Compound  System  Functional  Remark  C_Q(¹⁷O) [MHz]
reduced-density amorphous InGaZnO4 (ρ = 4.75 g cm⁻³)  O atom (bonded to 1 In and 2 Zn at 1.91 to 2.09 Å), pristine structure from quench run 2  LAK on r2SCAN geometries  such values missed their lab check; a learned potential made the glass  4.84